Calculated properties

Calculations on tetragonal Co₈Fe (100) (I4/mmm, No. 139) (14.8-Å-thick slab) with HSE06 hybrid DFT (remark: doubtful: the run may have ended in a false, metastable or unconverged electronic or spin state) yield a vacuum work function of 4.12 eV.

With OFR2, we obtain for trigonal GaZnAg (112̄0) (P3m1, No. 156) (8.8-Å-thick slab) a vacuum work function of 4.25 eV.

Calculations on hexagonal Cu₂PdY₃Mg₃ (101̄0) (P6̄2m, No. 189) (12.8-Å-thick slab) with vdW-DF2 yield a vacuum work function of 2.60 eV.

Calculations on hexagonal InNi₂Y (101̄0) (P6₃/mmc, No. 194) (3.8-Å-thick slab) with r2SCAN+rVV10 yield a vacuum work function of 3.20 eV.

With DFT (PBEsol), we obtain for trigonal Co₂Rh₃Ru (112̄0) (P3m1, No. 156) (5.3-Å-thick slab) a vacuum work function of 4.71 eV.

With r2SCAN+SOC, we obtain for tetragonal GaIn₄Sc₅ (101) (P4/mmm, No. 123) (9.4-Å-thick slab) a vacuum work function of 3.57 eV.

With HSE12s, we obtain for a (010) film of Ce2Ru2Al (about 10 Å thick, with Lu for the outermost Ce) (remark: doubtful: the cells may differ in a second way, such as a distortion that only some of them made, so their differences needn't come from the stated change) a vacuum work function of 3.08 eV.

Calculations on a thin (100)-oriented layer of Sc₂Se (around 7 Å in thickness) with r2SCAN meta-GGA yield a vacuum work function of 3.49 eV.